Simulation summary

tetragonal Cd2GeSe4 (I-4, tetragonal) by DFT-HSE06 -> calculated band gap 1.93 eV
Au (Fm-3m), -0.75% uniaxial strain along [111] by WC -> ab-plane ρ × λ 8.402 10⁻¹⁶ Ω m², ρ_0λ along c 8.466 10⁻¹⁶ Ω m²
monoclinic Sr2Ag4Ga2SnSi (C2, monoclinic) by r²SCAN+D3(BJ)-ATM -> V/N 22.1 Å^3/atom
tetragonal MgCdSeS (I41md, tetragonal) by N12-SX -> calculated band gap 1.30 eV
rhombohedral LaAuO2 (R-3m, rhombohedral) by DFT (LDA) (remark: without LO-TO splitting) -> ω_max(Γ) 659 1/cm
Bi3GaO (Pm-3m) by DFT-PBEsol -> density of electronic states g(E) within roughly 0.2 eV on either side of the Fermi level 0.851 states/eV per atom
cubic ZrRuNiZn (F-43m, cubic) by DFT (LDA) -> calculated band gap 0.00 eV
CaCdBi (I4/mmm) by BEEF-vdW -> bulk elastic modulus 33 GPa
monoclinic BaFeSO (P21/m, monoclinic) by PET-OMat-S (machine-learned potential) -> Debye temperature from elastic constants 300.1 K
orthorhombic CrFePd8Au2 (Fmmm, orthorhombic) by HISS (remark: not the ground state) -> V/N 15.5 Å^3/atom
orthorhombic MgScCo2Ni2 (Imm2, orthorhombic) by PET-OMat-S (machine-learned potential) -> Voigt–Reuss–Hill shear modulus 63.89 GPa, Young's modulus E in the Hill approximation 164.3 GPa, ω_max(Γ) of the simulation cell 332.9 1/cm, formation energy referenced to the F-43m phases of MgScNi4 and MgScCo4 15.01 meV/atom, VRH Poisson's ratio 0.286, longitudinal wave velocity of the polycrystalline aggregate 5.816 km s⁻¹
cubic HfRuCoZn (F-43m, cubic) by MACE-MPA-0 (machine-learned potential) -> bulk elastic modulus 179 GPa
tetragonal MgZnSSe (P4/mmm, tetragonal) by DFT-HSE06 -> V/N 18.3 Å^3/atom
trigonal BaTa2O6 (P-31m, trigonal) by SevenNet-l3i5 (machine-learned potential) -> V/N 16.1 Å^3/atom
tetragonal Al5P4As (I-4, tetragonal) by TASK -> harmonic mean of the directional hole effective masses 0.369 mₑ
HfTi3C2N2 (I4/mmm) by rev-vdW-DF2 -> density of electronic states g(E) within roughly 0.2 eV on either side of the Fermi level 0.328 states/eV per atom
tetragonal W2Al (I4/mcm, tetragonal) by DFT-PBEsol (remark: without LO-TO splitting) -> ω_max(Γ) 545 1/cm
triclinic LiCuInAlTe2S2 (P1, triclinic) by DFT-r2SCAN -> formation energy -0.80 eV atom⁻¹
cubic WIr3 (Pm-3m, cubic) by DFT-r2SCAN (remark: without LO-TO splitting) -> ω_max(Γ) 166 1/cm
trigonal ZnHg2SeTe2 (P3m1, trigonal) by DFT-r2SCAN (remark: without LO-TO splitting) -> ω_max(Γ) 182 1/cm
cubic CdRh2In (Fm-3m, cubic) by PBEsol+DMFT -> maximum dynamically screened moment of a d shell in the paramagnetic state 0.061 μ_B, largest instantaneous d-electron local moment 1.116 μ_B, m*/m_band 1.178
rhombohedral Ca2CdSO6 (R-3, rhombohedral) by DFT-PBEsol -> formation energy -1.90 eV atom⁻¹
orthorhombic Ti2CN (Cmc21, orthorhombic) by DFT-r2SCAN -> calculated band gap 0.00 eV
monoclinic CaO2 (C2/c, monoclinic) by DFT-r2SCAN -> shortest Ca nearest-neighbor distance 2.397 Å